First-principles data

When tetragonal SnHfO4 (P-4m2, tetragonal) is calculated with DFT (r2SCAN) (remark: doubtful: it includes the strain energy of another functional's geometry), the formation energy per atom is -2.81 eV/atom. When cubic OsSr2GeO6 (Fm-3m, cubic) is calculated with DFT (LDA) (remark: doubtful: it includes the strain energy of another functional's geometry), the formation energy per atom is -2.35 eV/atom.